DFT results

Cu3RuCl2F6 (space group C2/m, no. 12) was studied in r2SCAN meta-GGA, where its volume equals 14 Å³/atom.